Computed values

Calculations on a Ca-for-Si substitution in zincblende silicon carbide (net charge -1, 1 unpaired e⁻, 1E20 defects/cc, free-carrier scattering omitted) with PBEsol (partly with r²SCAN force constants) + T-matrix and Boltzmann transport (remark: the same calculation in r2SCAN missed its lab check on dopants that give free carriers; leaves out scattering by the defect's spin or reorientation; may not be converged in the phonon mesh; from a small supercell, whose images affect the defect strongly; sensitive to a small gap between the defect's levels) yield a lattice thermal conductivity at 300 K with defect scattering from the mass difference only of 407 W/(m·K).